{"formula": "monoclinic SrAuSbTe3", "sg": "P2_1/m", "xc": "r2SCAN+rVV10", "Au NQCC (absolute value) [MHz]": 69.9, "highest Au NQR frequency [MHz]": 38.2}
{"formula": "rhombohedral Ba3Ir2O9", "sg": "R-3c", "xc": "r²SCAN", "Ir NQCC (absolute value) [MHz]": 13.5, "highest Ir NQR frequency [MHz]": 6.75}
{"formula": "tetragonal BaRuIrP2", "sg": "I-4m2", "xc": "r²SCAN", "Ru NQCC (absolute value) [MHz]": 22.4, "highest Ru NQR frequency [MHz]": 6.73, "V_zz at the Ir nucleus [×10²¹ V/m²]": 15.7, "EFG asymmetry parameter η at the Ir site": 0.00, "Ir NQCC (absolute value) [MHz]": 310, "highest Ir NQR frequency [MHz]": 155}
{"formula": "tetragonal TiIr4Al3", "sg": "I4/mmm", "xc": "r²SCAN", "Ir NQCC (absolute value) [MHz]": 229, "highest Ir NQR frequency [MHz]": 115}
{"formula": "monoclinic Ni2Pt6Au", "sg": "C2/m", "xc": "r²SCAN", "Au NQCC (absolute value) [MHz]": 144, "highest Au NQR frequency [MHz]": 79.7}
{"formula": "trigonal PdAuIn2", "sg": "P-3m1", "xc": "r²SCAN", "Au NQCC (absolute value) [MHz]": 437, "highest Au NQR frequency [MHz]": 219}
{"formula": "rhombohedral NiIrF6", "sg": "R-3", "xc": "r2SCAN+U", "Ir NQCC (absolute value) [MHz]": 869, "highest Ir NQR frequency [MHz]": 435}
{"formula": "Co3Ir", "sg": "P63/mmc", "xc": "r²SCAN", "Ir NQCC (absolute value) [MHz]": 5.75, "highest Ir NQR frequency [MHz]": 2.87}
{"formula": "ZnIrNbO6", "sg": "P42nm", "xc": "r²SCAN", "Ir NQCC (absolute value) [MHz]": 419, "highest Ir NQR frequency [MHz]": 210}
{"formula": "LaPdAuSi2", "sg": "I-4m2", "xc": "r²SCAN", "Pd NQCC (absolute value) [MHz]": 7.61, "highest Pd NQR frequency [MHz]": 2.28, "V_zz at the Au nucleus [×10²¹ V/m²]": -4.07, "EFG asymmetry parameter η at the Au site": 0.00, "Au NQCC (absolute value) [MHz]": 53.8, "highest Au NQR frequency [MHz]": 26.9}
{"formula": "tetragonal Ba2IrN2", "sg": "I4/mmm", "xc": "r²SCAN", "Ir NQCC (absolute value) [MHz]": 1495, "highest Ir NQR frequency [MHz]": 747}
{"formula": "monoclinic Sr4IrBi", "sg": "C2/c", "xc": "r²SCAN", "Bi NQCC (absolute value) [MHz]": 206, "highest Bi NQR frequency [MHz]": 34.3}
{"formula": "orthorhombic Cs2HgPuCl6", "sg": "Pmmn", "xc": "r2SCAN+rVV10", "Hg NQCC (absolute value) [MHz]": 40.4, "highest Hg NQR frequency [MHz]": 22.2}
{"formula": "tetragonal NaIrAs", "sg": "P4/nmm", "xc": "r²SCAN", "Ir NQCC (absolute value) [MHz]": 99.3, "highest Ir NQR frequency [MHz]": 49.6}
{"formula": "ZrIr3B2", "sg": "P6/mmm", "xc": "r²SCAN", "Ir NQCC (absolute value) [MHz]": 216, "highest Ir NQR frequency [MHz]": 112, "V_zz at the B nucleus [×10²¹ V/m²]": -0.34, "B NQCC (absolute value) [MHz]": 0.335, "highest B NQR frequency [MHz]": 0.168}
{"formula": "LaIrAl11", "sg": "C2/m", "xc": "r²SCAN", "Ir NQCC (absolute value) [MHz]": 56.5, "highest Ir NQR frequency [MHz]": 29.2}
{"formula": "orthorhombic Hf2ZrRhAu2Al3", "sg": "Amm2", "xc": "r²SCAN", "Au NQCC (absolute value) [MHz]": 171, "highest Au NQR frequency [MHz]": 86.1}
{"formula": "tetragonal La2Pd3AuSn4", "sg": "P-4m2", "xc": "r²SCAN", "Au NQCC (absolute value) [MHz]": 89.5, "highest Au NQR frequency [MHz]": 44.7}
{"formula": "orthorhombic ScAuZn3", "sg": "Imm2", "xc": "r²SCAN", "Au NQCC (absolute value) [MHz]": 69.4, "highest Au NQR frequency [MHz]": 38.9}
{"formula": "monoclinic LaHgGe", "sg": "C2/m", "xc": "r²SCAN", "Hg NQCC (absolute value) [MHz]": 94.6, "highest Hg NQR frequency [MHz]": 51.0}
{"formula": "orthorhombic LiYb4AuO8", "sg": "Cmmm", "xc": "r²SCAN", "Au NQCC (absolute value) [MHz]": 397, "highest Au NQR frequency [MHz]": 198}
{"formula": "monoclinic BiHgO2Br", "sg": "P2_1/m", "xc": "r2SCAN+rVV10", "Hg NQCC (absolute value) [MHz]": 202, "highest Hg NQR frequency [MHz]": 102}
{"formula": "HgMnTe2", "sg": "R3m", "xc": "r2SCAN+rVV10", "Mn NQCC (absolute value) [MHz]": 0.615, "highest Mn NQR frequency [MHz]": 0.184}
{"formula": "tetragonal LaIrAs", "sg": "I4_1md", "xc": "r²SCAN", "Ir NQCC (absolute value) [MHz]": 759, "highest Ir NQR frequency [MHz]": 383}